Calculated properties

At the r2SCAN level, AgAuCuSbS4 (#16) shows a min. optical phonon freq. at Γ (imag. as negative) of -56.26 cm^-1.
According to PET-OMAD-S (machine-learned potential), Pb3ZnSTe3 (#160) has an elastic tensor component C44 of 21.79 GPa, a Poisson's ratio (Hill) of 0.373, a polycrystalline longitudinal elastic wave velocity vl of 2.831 km/s, a transverse elastic wave velocity in the polycrystal of 1.276 km/s and a θD from elastic constants of 140.2 K.